Computed values

InS6Ti3 in P-3m1, trigonal, neutral interstitial S (S(i)), 30-site supercell | r²SCAN+rVV10 (remark: doubtful: the cells may differ in a second way, such as a distortion that only some of them made, so their differences needn't come from the stated change) | electronic DOS in a window of about ±0.4 eV centered on the Fermi energy: 0.349 states/eV per atom
CuAl3 in I4/mmm, Hg substituting for Al (site 1 of 2), 1 in 24 | r2SCAN | electronic DOS in a window of about ±0.4 eV centered on the Fermi energy: 0.349 states/eV per atom
PbFCl-type cerium oxychloride(100), t_film = 6.0 Å | PBEsol | largest atomic spin magnetic moment: 0.930 μ_B | electronic DOS in a window of about ±0.2 eV centered on the Fermi energy: 2.531 states/eV per atom | electron spin polarization in an energy window around EF: 99.89 %
S4TeZr, neutral Zr on the Te site (Zr(Te)) in a sheet, 36-atom simulation cell, with respect to the elemental phases | r2SCAN | defect formation energy: -5.7 eV